Relaxed structures from a DFT study of MoCl4 adsorbed on Si-terminated Mo3Si(110) precovered with 7.4 Cl per nm²

They can include metastable forms and reference structures, such as a clean host or a free molecule. Learned potentials proposed many of the starting structures, and made any amorphous part.

A slab (Cl14Mo49Si24), relaxed in rev-vdW-DF2 with the first 32 atoms held:
87
Lattice="11.9807 0 0 -3.9936 11.2955 0 0 0 27.5" pbc="T T F"
Si 5.99 0 6
Si 9.984 1.412 6
Si 1.997 2.824 6
Si 5.99 4.236 6
Si -1.997 5.648 6
Si 1.997 7.06 6
Si 5.99 8.472 6
Si -1.997 9.884 6
Mo 0.499 0.706 6.865
Mo 3.494 0.706 6.865
Mo -0.499 3.53 6.865
Mo 8.486 3.53 6.865
Mo 4.493 6.354 6.865
Mo 7.488 6.354 6.865
Mo 0.499 9.178 6.865
Mo 3.494 9.178 6.865
Mo 7.987 0.706 7.729
Mo 5.99 2.118 7.729
Mo 3.994 3.53 7.729
Mo 1.997 4.942 7.729
Mo 0 6.354 7.729
Mo -1.997 7.766 7.729
Mo 7.987 9.178 7.729
Mo 5.99 10.589 7.729
Mo 1.498 2.118 8.594
Mo 10.483 2.118 8.594
Mo 6.489 4.942 8.594
Mo 9.485 4.942 8.594
Mo 2.496 7.766 8.594
Mo 5.491 7.766 8.594
Mo -1.498 10.589 8.594
Mo 1.498 10.589 8.594
Si 4.024 1.437 9.389
Si 7.978 2.802 9.404
Si 0.016 4.262 9.431
Si 8.001 7.066 9.389
Si 3.983 9.897 9.444
Si 7.979 11.287 9.413
Si 3.967 5.648 9.455
Si -0.007 8.445 9.464
Mo 9.429 0.617 10.335
Mo 6.534 9.253 10.314
Mo 6.582 0.793 10.39
Mo 5.463 3.481 10.384
Mo 2.544 3.614 10.372
Mo -1.444 6.401 10.408
Mo -2.56 9.088 10.355
Mo 1.446 6.298 10.494
Mo 2.012 0.743 11.022
Mo 0.039 10.615 11.049
Mo -0.01 2.096 11.097
Mo 9.979 3.461 11.091
Mo 8.021 4.929 11.073
Mo 6.014 6.37 11.066
Mo 4.04 7.798 11.088
Mo 2.006 9.184 11.104
Mo 4.35 2.018 12.016
Mo 3.708 4.99 12.135
Mo 8.387 7.546 12.054
Mo 7.556 10.698 12.149
Mo 7.633 2.335 12.191
Mo 0.379 4.708 12.166
Mo -0.618 7.942 12.253
Mo 4.458 10.425 12.298
Si -1.892 10.094 12.584
Si 9.97 1.326 12.694
Si 6.073 8.453 12.681
Si 1.948 11.227 12.689
Si 1.87 2.624 12.775
Si 9.922 5.31 12.823
Si 2.009 7.229 12.771
Si 6.301 4.61 12.912
Cl 4.539 3.517 14.006
Cl -2.353 7.694 14.136
Cl 3.481 6.528 14.221
Cl 0.806 8.145 14.387
Mo 6.254 10.465 14.413
Cl 7.43 2.3 14.512
Cl 0.696 4.972 14.457
Cl -3.223 10.636 14.464
Cl 4.964 0.195 14.557
Cl 6.612 5.634 14.737
Cl 3.904 10.244 14.702
Cl 1.934 2.178 14.831
Cl 9.635 4.681 14.79
Cl 10.267 1.072 15.76
Cl 6.558 8.784 15.995

A slab (Cl14Mo49Si24, net moment 0.4 μB), relaxed in rev-vdW-DF2 with the first 32 atoms held:
87
Lattice="11.9807 0 0 -3.9936 11.2955 0 0 0 27.5" pbc="T T F"
Si 5.99 0 6
Si 9.984 1.412 6
Si 1.997 2.824 6
Si 5.99 4.236 6
Si -1.997 5.648 6
Si 1.997 7.06 6
Si 5.99 8.472 6
Si -1.997 9.884 6
Mo 0.499 0.706 6.865
Mo 3.494 0.706 6.865
Mo -0.499 3.53 6.865
Mo 8.486 3.53 6.865
Mo 4.493 6.354 6.865
Mo 7.488 6.354 6.865
Mo 0.499 9.178 6.865
Mo 3.494 9.178 6.865
Mo 7.987 0.706 7.729
Mo 5.99 2.118 7.729
Mo 3.994 3.53 7.729
Mo 1.997 4.942 7.729
Mo 0 6.354 7.729
Mo -1.997 7.766 7.729
Mo 7.987 9.178 7.729
Mo 5.99 10.589 7.729
Mo 1.498 2.118 8.594
Mo 10.483 2.118 8.594
Mo 6.489 4.942 8.594
Mo 9.485 4.942 8.594
Mo 2.496 7.766 8.594
Mo 5.491 7.766 8.594
Mo -1.498 10.589 8.594
Mo 1.498 10.589 8.594
Si 4.005 1.438 9.422
Si 7.962 2.821 9.431
Si 3.978 5.625 9.441
Si 8.019 7.049 9.427
Si -0.016 8.446 9.43
Si 3.995 9.909 9.422
Si 7.984 11.293 9.383
Si 0.008 4.259 9.46
Mo 9.429 0.634 10.303
Mo 6.526 0.769 10.338
Mo -2.541 9.094 10.312
Mo 6.508 9.244 10.273
Mo 5.411 3.482 10.446
Mo 2.524 3.588 10.433
Mo 1.473 6.305 10.418
Mo -1.406 6.4 10.476
Mo 1.992 0.664 11.066
Mo -0.031 2.079 11.088
Mo 9.98 3.486 11.1
Mo 7.989 4.932 11.065
Mo 5.989 6.374 11.07
Mo 4.014 7.803 11.084
Mo 1.999 9.224 11.09
Mo 0.002 10.594 11.114
Mo 8.308 7.675 12.046
Mo 7.538 10.69 12.035
Mo 4.31 1.956 12.136
Mo 7.67 2.187 12.061
Mo 3.492 5.171 12.127
Mo 0.571 4.745 12.168
Mo -0.31 8.006 12.189
Mo 4.408 10.51 12.168
Si 6.245 4.221 12.748
Si 9.791 5.605 12.745
Si 5.986 8.515 12.677
Si -2.013 9.919 12.696
Si 10.013 1.358 12.757
Si 1.794 2.438 12.831
Si 2.179 7.424 12.845
Si 1.971 11.251 12.81
Cl 2.08 4.878 14.093
Cl 5.219 5.465 14.183
Cl -1.027 4.57 14.255
Cl 8.602 6.673 14.329
Cl 4.399 2.397 14.419
Cl 7.455 3.096 14.402
Mo 6.702 10.232 14.375
Cl -0.41 7.842 14.512
Cl 4.344 10.318 14.63
Cl 1.352 2.066 14.838
Cl 2.755 7.679 14.845
Cl -2.679 10.197 14.775
Cl 1.389 10.776 14.776
Cl 10.295 1.297 15.04
Cl 6.853 8.652 16.071

A slab (Cl14Mo49Si24), relaxed in rev-vdW-DF2 with the first 32 atoms held:
87
Lattice="11.9807 0 0 -3.9936 11.2955 0 0 0 27.5" pbc="T T F"
Si 5.99 0 6
Si 9.984 1.412 6
Si 1.997 2.824 6
Si 5.99 4.236 6
Si -1.997 5.648 6
Si 1.997 7.06 6
Si 5.99 8.472 6
Si -1.997 9.884 6
Mo 0.499 0.706 6.865
Mo 3.494 0.706 6.865
Mo -0.499 3.53 6.865
Mo 8.486 3.53 6.865
Mo 4.493 6.354 6.865
Mo 7.488 6.354 6.865
Mo 0.499 9.178 6.865
Mo 3.494 9.178 6.865
Mo 7.987 0.706 7.729
Mo 5.99 2.118 7.729
Mo 3.994 3.53 7.729
Mo 1.997 4.942 7.729
Mo 0 6.354 7.729
Mo -1.997 7.766 7.729
Mo 7.987 9.178 7.729
Mo 5.99 10.589 7.729
Mo 1.498 2.118 8.594
Mo 10.483 2.118 8.594
Mo 6.489 4.942 8.594
Mo 9.485 4.942 8.594
Mo 2.496 7.766 8.594
Mo 5.491 7.766 8.594
Mo -1.498 10.589 8.594
Mo 1.498 10.589 8.594
Si 4.004 1.438 9.437
Si 7.971 2.801 9.392
Si 0 4.255 9.413
Si 3.993 5.628 9.413
Si 8.004 7.083 9.392
Si -0.011 8.446 9.437
Si 3.97 9.913 9.44
Si -3.97 11.266 9.44
Mo 9.424 0.62 10.33
Mo 6.55 9.263 10.33
Mo 6.536 0.818 10.402
Mo 5.443 3.457 10.406
Mo 2.53 3.59 10.389
Mo 1.464 6.294 10.389
Mo -1.45 6.427 10.406
Mo -2.543 9.066 10.402
Mo 0 10.59 11.022
Mo 2.002 0.745 11.138
Mo -0.04 2.084 11.062
Mo 9.958 3.476 11.056
Mo 7.987 4.942 11.051
Mo 6.017 6.408 11.056
Mo 4.034 7.8 11.062
Mo 1.992 9.139 11.138
Mo 0.367 4.81 12.037
Mo 3.626 5.074 12.037
Mo 4.273 2.068 12.186
Mo 7.634 2.379 12.167
Mo 8.34 7.504 12.167
Mo -0.28 7.816 12.186
Mo 4.436 10.475 12.263
Mo 7.545 10.704 12.263
Si -1.903 9.964 12.608
Si 1.903 11.216 12.608
Si 9.964 1.367 12.694
Si 6.01 8.517 12.694
Si 1.673 2.721 12.828
Si 6.174 4.519 12.762
Si 9.8 5.365 12.762
Si 2.321 7.163 12.828
Cl 3.698 3.642 14.076
Cl 0.295 6.242 14.076
Cl 4.823 0.67 14.333
Cl -0.829 9.213 14.333
Cl 7.415 2.385 14.469
Cl 8.56 7.499 14.469
Mo 5.99 10.589 14.465
Cl 3.61 10.439 14.628
Cl -3.61 10.74 14.628
Cl 9.787 4.622 14.717
Cl 6.188 5.262 14.716
Cl 0.914 2.613 14.8
Cl 3.08 7.271 14.8
Cl 9.906 1.051 15.986
Cl 6.068 8.831 15.986

A slab (Cl14Mo49Si24, net moment 0.5 μB), relaxed in rev-vdW-DF2 with the first 32 atoms held:
87
Lattice="11.9807 0 0 -3.9936 11.2955 0 0 0 27.5" pbc="T T F"
Si 5.99 0 6
Si 9.984 1.412 6
Si 1.997 2.824 6
Si 5.99 4.236 6
Si -1.997 5.648 6
Si 1.997 7.06 6
Si 5.99 8.472 6
Si -1.997 9.884 6
Mo 0.499 0.706 6.865
Mo 3.494 0.706 6.865
Mo -0.499 3.53 6.865
Mo 8.486 3.53 6.865
Mo 4.493 6.354 6.865
Mo 7.488 6.354 6.865
Mo 0.499 9.178 6.865
Mo 3.494 9.178 6.865
Mo 7.987 0.706 7.729
Mo 5.99 2.118 7.729
Mo 3.994 3.53 7.729
Mo 1.997 4.942 7.729
Mo 0 6.354 7.729
Mo -1.997 7.766 7.729
Mo 7.987 9.178 7.729
Mo 5.99 10.589 7.729
Mo 1.498 2.118 8.594
Mo 10.483 2.118 8.594
Mo 6.489 4.942 8.594
Mo 9.485 4.942 8.594
Mo 2.496 7.766 8.594
Mo 5.491 7.766 8.594
Mo -1.498 10.589 8.594
Mo 1.498 10.589 8.594
Si 3.993 1.423 9.425
Si 3.988 5.624 9.448
Si 8.006 7.06 9.418
Si -0.032 8.449 9.402
Si 3.994 9.893 9.429
Si 7.986 11.282 9.436
Si 7.993 2.837 9.456
Si -0.009 4.227 9.457
Mo 9.44 0.638 10.324
Mo 6.544 0.813 10.317
Mo 5.438 3.434 10.317
Mo 1.468 6.29 10.315
Mo 6.524 9.229 10.318
Mo 2.532 3.59 10.351
Mo -1.475 6.365 10.425
Mo -2.533 9.133 10.369
Mo 2.01 0.726 11.125
Mo -0.02 2.088 11.143
Mo 9.987 3.46 11.136
Mo 7.971 4.937 11.097
Mo 5.974 6.388 11.11
Mo 3.967 7.736 11.148
Mo 2.02 9.156 11.052
Mo 0.034 10.642 11.067
Mo 8.35 7.615 12.006
Mo -0.295 8.02 11.997
Mo 4.45 10.438 12.037
Mo 0.46 4.855 12.053
Mo 7.566 10.68 12.051
Mo 4.415 1.962 12.197
Mo 3.49 5.068 12.162
Mo 7.486 2.208 12.41
Si 5.896 4.33 12.584
Si 2.016 11.229 12.629
Si -1.961 10.003 12.747
Si 1.909 2.795 12.809
Si 5.977 8.471 12.822
Si 10.006 1.211 12.859
Si 1.966 7.071 12.852
Si -1.573 6.242 13.052
Cl 8.885 4.089 13.263
Cl -0.561 9.196 14.291
Cl 3.063 10.28 14.299
Cl 8.831 7.034 14.43
Cl -3.451 10.499 14.393
Cl -0.47 5.041 14.516
Cl 4.275 1.422 14.636
Mo 5.639 3.35 14.663
Cl 3.747 4.862 14.702
Cl 1.472 2.533 14.846
Cl 10.39 1.592 14.896
Cl 7.427 1.879 14.853
Cl 1.999 7.37 14.945
Cl 5.724 8.156 14.886
Cl 6.744 4.841 15.998

A slab (Cl14Mo49Si24, net moment 1.9 μB), relaxed in rev-vdW-DF2 with the first 32 atoms held:
87
Lattice="11.9807 0 0 -3.9936 11.2955 0 0 0 27.5" pbc="T T F"
Si 5.99 0 6
Si 9.984 1.412 6
Si 1.997 2.824 6
Si 5.99 4.236 6
Si -1.997 5.648 6
Si 1.997 7.06 6
Si 5.99 8.472 6
Si -1.997 9.884 6
Mo 0.499 0.706 6.865
Mo 3.494 0.706 6.865
Mo -0.499 3.53 6.865
Mo 8.486 3.53 6.865
Mo 4.493 6.354 6.865
Mo 7.488 6.354 6.865
Mo 0.499 9.178 6.865
Mo 3.494 9.178 6.865
Mo 7.987 0.706 7.729
Mo 5.99 2.118 7.729
Mo 3.994 3.53 7.729
Mo 1.997 4.942 7.729
Mo 0 6.354 7.729
Mo -1.997 7.766 7.729
Mo 7.987 9.178 7.729
Mo 5.99 10.589 7.729
Mo 1.498 2.118 8.594
Mo 10.483 2.118 8.594
Mo 6.489 4.942 8.594
Mo 9.485 4.942 8.594
Mo 2.496 7.766 8.594
Mo 5.491 7.766 8.594
Mo -1.498 10.589 8.594
Mo 1.498 10.589 8.594
Si 3.988 1.419 9.428
Si 7.968 2.84 9.431
Si 0.02 4.221 9.431
Si 3.998 5.641 9.428
Si 7.984 7.07 9.418
Si -3.99 11.285 9.419
Si -0.01 8.46 9.452
Si 4.004 9.894 9.452
Mo 9.439 0.642 10.331
Mo 6.535 0.791 10.319
Mo 1.453 6.269 10.324
Mo -1.451 6.418 10.332
Mo -2.53 9.097 10.322
Mo 6.524 9.258 10.323
Mo 5.389 3.439 10.384
Mo 2.598 3.622 10.384
Mo 2.001 0.71 11.11
Mo -0.037 2.094 11.087
Mo 9.984 3.53 11.131
Mo 8.025 4.965 11.087
Mo 5.986 6.35 11.108
Mo 1.997 9.177 11.074
Mo 3.99 7.764 11.159
Mo 0.002 10.591 11.158
Mo 7.631 2.245 12.019
Mo 0.354 4.811 12.02
Mo 8.405 7.587 12.035
Mo 7.569 10.766 12.037
Mo -0.467 7.879 12.121
Mo 4.462 10.478 12.121
Mo 4.289 1.845 12.247
Mo 3.7 5.217 12.246
Si 1.92 2.791 12.653
Si 6.068 4.269 12.652
Si 1.968 7.088 12.672
Si 6.002 8.539 12.713
Si -2.009 9.815 12.713
Si 2.021 11.274 12.661
Si 9.965 1.382 12.855
Si -1.978 5.677 12.856
Cl 7.027 3.345 14.355
Cl 0.964 3.72 14.356
Cl 7.171 7.682 14.376
Cl -3.177 10.655 14.385
Cl 0.878 7.647 14.469
Cl 3.116 10.685 14.455
Cl 4.17 1.758 14.605
Cl 3.829 5.304 14.602
Cl 10.162 1.687 14.931
Cl 9.815 5.389 14.937
Cl 5.412 9.692 16.86
Cl 7.397 1.46 17.53
Cl 1.798 9.433 17.629
Mo 3.686 10.584 17.98
Cl 4.166 10.404 20.157

A slab (Cl14Mo49Si24), relaxed in rev-vdW-DF2 with the first 32 atoms held:
87
Lattice="11.9807 0 0 -3.9936 11.2955 0 0 0 27.5" pbc="T T F"
Si 5.99 0 6
Si 9.984 1.412 6
Si 1.997 2.824 6
Si 5.99 4.236 6
Si -1.997 5.648 6
Si 1.997 7.06 6
Si 5.99 8.472 6
Si -1.997 9.884 6
Mo 0.499 0.706 6.865
Mo 3.494 0.706 6.865
Mo -0.499 3.53 6.865
Mo 8.486 3.53 6.865
Mo 4.493 6.354 6.865
Mo 7.488 6.354 6.865
Mo 0.499 9.178 6.865
Mo 3.494 9.178 6.865
Mo 7.987 0.706 7.729
Mo 5.99 2.118 7.729
Mo 3.994 3.53 7.729
Mo 1.997 4.942 7.729
Mo 0 6.354 7.729
Mo -1.997 7.766 7.729
Mo 7.987 9.178 7.729
Mo 5.99 10.589 7.729
Mo 1.498 2.118 8.594
Mo 10.483 2.118 8.594
Mo 6.489 4.942 8.594
Mo 9.485 4.942 8.594
Mo 2.496 7.766 8.594
Mo 5.491 7.766 8.594
Mo -1.498 10.589 8.594
Mo 1.498 10.589 8.594
Si 4.008 1.422 9.423
Si 8.019 2.797 9.411
Si 0 4.253 9.406
Si 3.959 5.647 9.423
Si 7.998 7.076 9.424
Si -0.001 8.475 9.441
Si 4.008 9.912 9.416
Si 7.987 11.286 9.472
Mo 6.567 0.778 10.346
Mo 5.451 3.486 10.298
Mo 2.544 3.587 10.322
Mo -1.452 6.437 10.341
Mo 1.399 6.275 10.371
Mo -2.522 9.114 10.392
Mo 6.536 9.246 10.367
Mo 9.485 0.614 10.455
Mo 2.02 0.753 11.128
Mo 0.041 2.14 11.109
Mo 10.007 3.574 11.082
Mo 7.962 4.953 11.077
Mo 5.979 6.328 11.086
Mo 4.011 7.775 11.065
Mo 2.011 9.168 11.117
Mo 0.041 10.62 11.098
Mo 4.444 2.072 12.023
Mo 7.575 2.398 12.005
Mo 3.589 5.018 12.024
Mo 0.29 4.685 12.149
Mo 8.326 7.657 12.074
Mo -0.374 7.931 12.239
Mo 4.376 10.36 12.166
Mo 7.631 10.617 12.166
Si 2.055 7.094 12.642
Si 9.942 1.623 12.748
Si 9.898 5.619 12.711
Si -1.872 9.993 12.705
Si 2.012 11.276 12.664
Si 2.072 2.82 12.829
Si 5.926 4.238 12.844
Si 5.842 8.268 12.797
Mo 0.292 9.945 14.043
Cl 8.462 9.168 14.113
Cl 11.265 0.84 14.269
Cl 8.498 2.427 14.332
Cl 5.043 1.139 14.402
Cl 2.909 6.143 14.355
Cl 0 4.608 14.476
Cl 4.463 10.575 14.464
Cl 8.99 5.845 14.595
Cl -0.391 7.71 14.627
Cl 5.813 7.757 14.826
Cl 2.178 2.504 14.898
Cl 5.935 4.404 14.943
Cl 1.892 9.486 15.674
Cl -1.21 10.67 15.685

A slab (Cl14Mo49Si24, net moment 1.9 μB), relaxed in rev-vdW-DF2 with the first 32 atoms held:
87
Lattice="11.9807 0 0 -3.9936 11.2955 0 0 0 25" pbc="T T F"
Si 5.99 0 6
Si 9.984 1.412 6
Si 1.997 2.824 6
Si 5.99 4.236 6
Si -1.997 5.648 6
Si 1.997 7.06 6
Si 5.99 8.472 6
Si -1.997 9.884 6
Mo 0.499 0.706 6.865
Mo 3.494 0.706 6.865
Mo -0.499 3.53 6.865
Mo 8.486 3.53 6.865
Mo 4.493 6.354 6.865
Mo 7.488 6.354 6.865
Mo 0.499 9.178 6.865
Mo 3.494 9.178 6.865
Mo 7.987 0.706 7.729
Mo 5.99 2.118 7.729
Mo 3.994 3.53 7.729
Mo 1.997 4.942 7.729
Mo 0 6.354 7.729
Mo -1.997 7.766 7.729
Mo 7.987 9.178 7.729
Mo 5.99 10.589 7.729
Mo 1.498 2.118 8.594
Mo 10.483 2.118 8.594
Mo 6.489 4.942 8.594
Mo 9.485 4.942 8.594
Mo 2.496 7.766 8.594
Mo 5.491 7.766 8.594
Mo -1.498 10.589 8.594
Mo 1.498 10.589 8.594
Si 4.005 1.417 9.431
Si 7.956 2.83 9.413
Si 0.012 4.254 9.445
Si 3.979 5.623 9.444
Si 8.008 7.047 9.421
Si -0.009 8.453 9.422
Si 3.993 9.902 9.415
Si 7.977 11.274 9.411
Mo 9.43 0.622 10.3
Mo -2.547 9.065 10.3
Mo 6.564 9.254 10.317
Mo 6.539 0.83 10.37
Mo 5.396 3.454 10.414
Mo 2.523 3.585 10.433
Mo 1.459 6.279 10.444
Mo -1.415 6.431 10.402
Mo 1.967 0.65 11.081
Mo -0.026 2.064 11.083
Mo 9.979 3.489 11.073
Mo 7.989 4.943 11.103
Mo 6.003 6.394 11.076
Mo 4.015 7.798 11.06
Mo 1.997 9.203 11.063
Mo -0.026 10.569 11.126
Mo 0.458 4.701 12.137
Mo 3.512 5.155 12.13
Mo 4.443 10.479 12.091
Mo 4.272 1.871 12.192
Mo 7.703 2.395 12.17
Mo 8.319 7.561 12.204
Mo -0.321 7.994 12.211
Mo 7.539 10.644 12.224
Si -2.079 9.805 12.613
Si 1.963 11.27 12.628
Si 9.976 1.329 12.659
Si 6.057 4.329 12.657
Si 9.904 5.594 12.654
Si 5.971 8.53 12.658
Si 1.798 2.458 12.84
Si 2.207 7.405 12.815
Cl 1.982 4.885 14.064
Cl -1.249 4.741 14.403
Cl 5.193 5.13 14.409
Cl 3.124 10.873 14.385
Cl 4.41 1.864 14.532
Cl 7.573 2.831 14.502
Cl 8.315 7.191 14.574
Cl -0.343 7.922 14.553
Cl 1.213 2.028 14.825
Cl 2.853 7.714 14.798
Cl 7.875 10.377 14.838
Cl 9.844 1.581 16.307
Mo 6.695 10.856 16.722
Cl 5.125 9.285 16.972
Cl -3.75 10.87 18.346

A slab (Cl10Mo48Si24), relaxed in rev-vdW-DF2 with the first 32 atoms held:
82
Lattice="11.9807 0 0 -3.9936 11.2955 0 0 0 27.5" pbc="T T F"
Si 5.99 0 6
Si 9.984 1.412 6
Si 1.997 2.824 6
Si 5.99 4.236 6
Si -1.997 5.648 6
Si 1.997 7.06 6
Si 5.99 8.472 6
Si -1.997 9.884 6
Mo 0.499 0.706 6.865
Mo 3.494 0.706 6.865
Mo -0.499 3.53 6.865
Mo 8.486 3.53 6.865
Mo 4.493 6.354 6.865
Mo 7.488 6.354 6.865
Mo 0.499 9.178 6.865
Mo 3.494 9.178 6.865
Mo 7.987 0.706 7.729
Mo 5.99 2.118 7.729
Mo 3.994 3.53 7.729
Mo 1.997 4.942 7.729
Mo 0 6.354 7.729
Mo -1.997 7.766 7.729
Mo 7.987 9.178 7.729
Mo 5.99 10.589 7.729
Mo 1.498 2.118 8.594
Mo 10.483 2.118 8.594
Mo 6.489 4.942 8.594
Mo 9.485 4.942 8.594
Mo 2.496 7.766 8.594
Mo 5.491 7.766 8.594
Mo -1.498 10.589 8.594
Mo 1.498 10.589 8.594
Si 8.018 2.822 9.444
Si 0.01 4.232 9.423
Si 3.986 5.652 9.414
Si 7.983 7.057 9.418
Si 0.003 8.472 9.431
Si 4.007 9.918 9.416
Si 4.004 1.437 9.452
Si 7.977 11.293 9.46
Mo 6.532 0.803 10.309
Mo 5.462 3.486 10.337
Mo 2.554 3.603 10.334
Mo 1.439 6.243 10.338
Mo -1.437 6.403 10.324
Mo -2.577 9.102 10.328
Mo 9.482 0.63 10.434
Mo 6.532 9.261 10.351
Mo 1.996 0.697 11.105
Mo 0.011 2.127 11.124
Mo 10.007 3.593 11.135
Mo 7.996 4.978 11.132
Mo 6.009 6.372 11.122
Mo 4.01 7.777 11.078
Mo 2.013 9.18 11.1
Mo 0.053 10.606 11.132
Mo 7.52 2.337 12.036
Mo 3.65 5.11 12.011
Mo -0.4 7.819 12.012
Mo 4.467 2.026 12.116
Mo 8.372 7.674 12.084
Mo 4.346 10.358 12.056
Mo 0.334 4.722 12.206
Mo 7.598 10.591 12.19
Si -1.848 9.887 12.593
Si 6.021 0.106 12.713
Si 1.997 2.788 12.658
Si 1.977 7.064 12.663
Si 9.926 1.583 12.753
Si -2.016 5.708 12.828
Si 5.891 8.433 12.819
Si 5.963 4.252 12.867
Cl -3.237 9.202 14.199
Cl 11.143 0.668 14.346
Cl 3.085 6.138 14.325
Cl 3.107 2.242 14.445
Cl 8.479 2.311 14.367
Cl 3.235 10.523 14.394
Cl 0.351 4.416 14.561
Cl 9.367 5.773 14.848
Cl 6.07 4.548 14.946
Cl 5.803 8.127 14.907
